Calculated properties

Task: estimate the HSE06 result for a neutral Zr-site vacancy in Zr<sub>2</sub>In<sub>9</sub> (space group P-3, #147) (33-atom cell, In-rich growth conditions) (remark: doubtful: it includes the strain energy of another functional's geometry).
Answer: ΔE<sub>f</sub> 0.18 eV

Task: estimate the r2SCAN+rVV10 result for the neutral H interstitial in Na<sub>2</sub>SrPbCl<sub>6</sub> (space group R3, #146) (40-atom host supercell, chemical potentials taken from the elemental phases) (remark: doubtful: it includes the strain energy of another functional's geometry).
Answer: ΔE<sub>f</sub> 2.78 eV